DFT results

- AgBa6S5 (P-3m1, trigonal): PBEsol bulk elastic modulus 40 GPa